Simulation summary

[LDA] Sn3CuO4 (space group No. 38), free-standing 2D crystal, 2L: theoretical band gap = 0.00 eV
[HSE06] IrB2 (1 0 0) (space group No. 59), slab thickness = 4.7 Å: average DOS within approximately ±0.2 eV of the Fermi level = 0.152 states/eV per atom
[MACE-MPA-0 (machine-learned potential)] cubic antiperovskite Ba3SnO, bromine on the oxygen site, 1/8 substitution: substitutional energy = 3.83 eV
[HSEsol] hematite (Fe2O3), (11-20)-oriented surface, slab thickness = 9.4 Å: maximum atom-resolved spin moment = 4.106 μB
[PET-OMAD-S+D3(BJ) (machine-learned potential)] SrInSnH (space group No. 156): bulk modulus B = 41 GPa
[rev-vdW-DF2] Ca2AgAuAs2 (space group No. 187): average DOS within approximately ±0.2 eV of the Fermi level = 0.047 states/eV per atom
[HSE06] Sc2AuAl3 (space group No. 166), indium on the gold site, 1/8 substitution: average DOS within approximately ±0.4 eV of the Fermi level = 0.542 states/eV per atom
[GAM] YPd6Cu6 (space group No. 12), gold on the palladium site (site 3 of 3), 1/12 substitution: average DOS within approximately ±0.4 eV of the Fermi level = 0.321 states/eV per atom